HSE06 run on 4H-SiC, B_{Si}-C_{Si}, 4H polytype, charge 0, spin 1/2, on the quasi-cubic site of Si and the quasi-cubic site of Si, about C1 symmetry, nucleus: C with 1 C at 1.67 Å and 3 Si at 1.92 to 1.94 Å, 2.53 Å from the atom with the most spin finished: smallest-magnitude principal component of the carbon-13 HFC tensor = 42.9 MHz, intermediate-magnitude principal value of the ¹³C hyperfine tensor = 43.1 MHz, ¹³C hyperfine principal value Azz (largest in magnitude) = 60.0 MHz, core spin-polarisation contribution to the ¹³C Fermi contact term = -4.98 MHz
HSE06 run on C (Fd-3m), B on C's site next to O on C's site, charge -2, spin 1/2, about C1 symmetry, nucleus: C with 4 C at 1.53 to 1.55 Å, 2.33 Å from the atom with the most spin, the higher in isotropic coupling's size of 2 such finished: smallest-magnitude principal component of the carbon-13 HFC tensor = 43.2 MHz, intermediate-magnitude principal value of the ¹³C hyperfine tensor = 43.5 MHz, ¹³C hyperfine principal value Azz (largest in magnitude) = 54.8 MHz, core spin-polarisation contribution to the ¹³C Fermi contact term = -2.91 MHz